At the transition-state theory on rev-vdW-DF2//r²SCAN+rVV10 level, the reaction CH3* + H* → CH4(g) (recombinative desorption) at two top atoms that face each other across a trough (Si-CH3 and Si-H) on otherwise H-covered Si(110) (1.25 nm² cell) (remark: r2SCAN+rVV10 missed its lab check on barriers) shows a log10 k (s⁻¹) for barrier crossing from the initial state of the path, 400 °C of -6.9, a log10 k (s⁻¹) for barrier crossing from the initial state of the path, 600 °C of -2.2, a log10 k (s⁻¹) for barrier crossing from the initial state of the path, 800 °C of 0.7 and a log10 k (s⁻¹) for barrier crossing from the initial state of the path, 1000 °C of 2.7.